PBEsol (partly with r2SCAN force constants) + T-matrix and Boltzmann transport predicts that Ni_i in wurtzite AlN (P6_3mc) (neutral, 1e20 defects/cm³, 300 K, relaxation-time approximation) (remark: the same calculation in r2SCAN missed its lab check) has a phonon frequency at 50% cumulative lattice thermal conductivity of 3.6 THz and a MFP below which phonons contribute 50% of the lattice thermal conductivity of 170 nm.
PBEsol predicts that randomly located aluminum vacancy defects (V_Al) in RhAl (Pm-3m) (2.8 per 100 lattice sites, or 6% of the Al sites) has a minimum interatomic distance r_min for Al-Al pairs of 2.89 Å, a shortest Al–Rh distance of 2.49 Å and a minimum interatomic distance r_min for Rh-Rh pairs of 2.90 Å.